First-principles data

| Formula | Case | Functional | Remark | Result |
|---|---|---|---|---|
| reaction of Ta(O)(OH)$_2$(NHTa(O)(OH)$_2$) with H$_2$O$_2$ in water to yield Ta(O)(OH)$_2$(NH$_2$) and Ta(O)(OH)$_2$(OOH) | undissociated molecules at 1 mol/L in pure water, no explicit solvent | ωB97M-V/SMD//B3LYP-D4 | checked against only a few measurements | reaction free energy at 25 °C -25.6 kJ mol⁻¹; Δ$_r$E (electronic) -30.3 kJ mol⁻¹ |
| reaction of Sn(OH)$_3$(NHSn(OH)$_3$) with H$_2$O$_2$ in water to yield Sn(OH)$_3$(OOH) and Sn(OH)$_3$(NH$_2$) | undissociated molecules at 1 mol/L in pure water, no explicit solvent | DLPNO-CCSD(T)/CBS//B3LYP-D4 plus ωB97M-V/SMD solvation | checked against only a few measurements | reaction free energy at 25 °C 5.2 kJ mol⁻¹ |
| process H$_2$O + Si(OH)(OSiH$_3$)(NHSiH$_3$)$_2$ → SiH$_3$(NH$_2$) + Si(OH)$_2$(OSiH$_3$)(NHSiH$_3$) in the aqueous phase | undissociated molecules at 1 mol/L in pure water, no explicit solvent | DLPNO-CCSD(T)/CBS//B3LYP-D4 plus ωB97M-V/SMD solvation | checked against only a few measurements | reaction free energy at 25 °C -36.0 kJ mol⁻¹ |
| process HF + Si(OH)$_3$(SiH$_3$) → SiF(OH)$_3$ + SiH$_4$ in the aqueous phase | undissociated molecules at 1 mol/L in pure water, no explicit solvent | ωB97M-V/C-PCM//B3LYP-D4 | checked against only a few measurements | reaction free energy at 25 °C -165.5 kJ mol⁻¹ |
| solution-phase reaction HCl + Ga(OH)$_2$(OGaF$_2$(H$_2$O))(H$_2$O) → GaF$_2$Cl(H$_2$O) + Ga(OH)$_3$(H$_2$O) (H2O solvent) | undissociated molecules at 1 mol/L in pure water, no explicit solvent | LC-ωPBE-D3(BJ)/SMD//B3LYP-D4 | checked against only a few measurements | reaction free energy at 25 °C -18.0 kJ mol⁻¹ |
| the aqueous reaction HF + Ge(OH)3(OGeF3) → GeF4 + Ge(OH)4 | undissociated molecules at 1 mol/L in pure water, no explicit solvent | DLPNO-CCSD(T)/CBS//B3LYP-D4 plus ωB97M-V/SMD solvation | checked against only a few measurements; the continuum hydrates HF too weakly | reaction free energy at 25 °C -4.1 kJ mol⁻¹ |
| the aqueous reaction HBr + Zn(OH)(OZn(OH)(H2O)2)(H2O)2 → ZnBr(OH)(H2O)2 + Zn(OH)2(H2O)2 | undissociated molecules at 1 mol/L in pure water, no explicit solvent | LC-ωPBE-D3(BJ)/SMD//B3LYP-D4 | checked against only a few measurements | reaction free energy at 25 °C -63.3 kJ mol⁻¹ |
| reaction of Zr(OH)$_3$(OZrF(OH)$_2$) with H$_2$O in water to yield ZrF(OH)$_3$ and Zr(OH)$_4$ | undissociated molecules at 1 mol/L in pure water, no explicit solvent | PBE0-D3(BJ)/SMD//B3LYP-D4 | checked against only a few measurements | reaction free energy at 25 °C 8.4 kJ mol⁻¹ |
| process HF + SiF$_2$(NHSiH$_3$)$_2$ → SiF$_3$(NHSiH$_3$) + SiH$_3$(NH$_2$) in the aqueous phase | undissociated molecules at 1 mol/L in pure water, no explicit solvent | ωB97M-V/C-PCM//B3LYP-D4 | checked against only a few measurements | reaction free energy at 25 °C -57.0 kJ mol⁻¹ |
| process NH$_2$OH + Si(OH)$_2$(GeH$_3$)$_2$ → Si(OH)$_2$(GeH$_3$)(ONH$_2$) + GeH$_4$ in the aqueous phase | undissociated molecules at 1 mol/L in pure water, no explicit solvent | PBE0-D3(BJ)/SMD//B3LYP-D4 | checked against only a few measurements | reaction free energy at 25 °C -79.0 kJ mol⁻¹ |
| process H$_2$O$_2$ + Si(OH)$_3$(SnH$_3$) → H$_2$O + Si(OH)$_3$(OSnH$_3$) in the aqueous phase | undissociated molecules at 1 mol/L in pure water, no explicit solvent | ωB97M-V/SMD//B3LYP-D4 | checked against only a few measurements | reaction free energy at 25 °C -469.2 kJ mol⁻¹; Δ$_r$E (electronic) -485.6 kJ mol⁻¹ |
| process HF + GaCl$_2$(NH$_2$)(H$_2$O) → NH$_3$ + GaFCl$_2$(H$_2$O) in the aqueous phase | undissociated molecules at 1 mol/L in pure water, no explicit solvent | r2SCAN-D4/SMD//B3LYP-D4 | checked against only a few measurements; the continuum hydrates HF too weakly | reaction free energy at 25 °C 14.7 kJ mol⁻¹ |